Q³ α-cristobalite SiO2(101) surface (4.9 SiOH nm⁻²), band of the rock of CH3 bonded to C (the highest in wavenumber of 3 such; one mode per cell) at the reacting site after the step O-HfCl3* + iPrOH → O-HfCl2(OiPr)* + HCl (earlier: HfCl4 binds at O-H and loses Cl as HCl), simulation cell of 1.6 nm² | rev-vdW-DF2 (remark: such values missed their lab check in r2SCAN+rVV10; the product may have lower forms) | harmonic frequency: 1150 1/cm